- film of platinum(100) on zirconium triselenide (001): r²SCAN+rVV10 (remark: this method failed a lab check: work of separation) interface separation energy 1.69 J/m²
- film of aluminum(110) on divanadium carbide (010), lattice match 4: r²SCAN+rVV10 interface separation energy 4.01 J/m², minimum interfacial distance 1.98 Å, ΔΦ (Al relative to V₂C) 0.563 eV
- film of gold(111) on dicopper tin trisulfide (010): r²SCAN+rVV10 (remark: this method failed a lab check: work of separation) interface separation energy 1.24 J/m²
- film of strontium germanate (10-1) on tantalum pentoxide (111): r²SCAN+rVV10 interface separation energy 1.20 J/m², minimum interfacial distance 1.90 Å, interfacial dipole shift -0.774 eV